First-principles data

crystal & symmetry & case & theory & remark & result \\
\hline
HfO2 & Pca21 & N–Sr complex (N_O–Sr_Hf), charge 0, spin 1/2, on the O site with 3 Hf at a mean 2.10 Å, about C1 symmetry, nucleus: O with 3 Hf at 2.06 to 2.15 Å, 2.65 Å from the atom with the most spin & PBEsol on HSE06 geometries & the electron may be partly the host's own & a_iso(¹⁷O) -10.8 MHz; ¹⁷O anisotropic hfi parameter (A∥ − a)/2 -6.88 MHz; oxygen-17 quadrupole coupling constant (QCC) 2.15 MHz; net spin within the atom's Voronoi cell 0.043 electrons \\
corundum (Al2O3) & - & Ga–Zr complex (Ga_Al–Zr_Al), charge 0, spin 1/2, about C1 symmetry, nucleus: O with 3 Al at 1.80 to 1.96 Å and 1 Zr at 2.07 Å, 2.07 Å from the atom with the most spin & r2SCAN on HSE06 geometries & this charge is never the stable one; in a test radical the isotropic part was over 25% off the all-electron value & a_iso(¹⁷O) -5.97 MHz; ¹⁷O anisotropic hfi parameter (A∥ − a)/2 -6.27 MHz \\